The (10-10) surface of Co2Ir3 (P63/mmc) was studied in r2SCAN meta-GGA, where its E$_{vac}$ − E$_{F}$ equals 5.16 eV.
The (112) face of Fe$_{2}$Co$_{4}$ZnAl (P4/mmm, tetragonal) was studied in r2SCAN meta-GGA, where its E$_{vac}$ − E$_{F}$ equals 4.75 eV.
The (100) surface of Sc2Pt5Al (Pbam) was studied in r2SCAN meta-GGA, where its E$_{vac}$ − E$_{F}$ equals 4.04 eV.
Within r2SCAN meta-GGA, the (210) surface of Nb3Ag (Pm-3n) is found to have an E$_{vac}$ − E$_{F}$ of 4.09 eV.
Within GGA-PBEsol, the (321) surface of RbNi2P4 (I4/mmm) (no spin) is found to have an E$_{vac}$ − E$_{F}$ of 3.64 eV.
The (001) surface of Co7Ge (C2/m) was studied in r2SCAN meta-GGA, where its E$_{vac}$ − E$_{F}$ equals 4.71 eV.
The (001) face of CaTi$_{3}$Sb$_{4}$ (Fmmm, orthorhombic) was studied in r2SCAN+rVV10, where its E$_{vac}$ − E$_{F}$ equals 3.55 eV.
Within r2SCAN meta-GGA, the (211) face of Heusler Co$_{2}$TaAl is found to have an E$_{vac}$ − E$_{F}$ of 4.07 eV.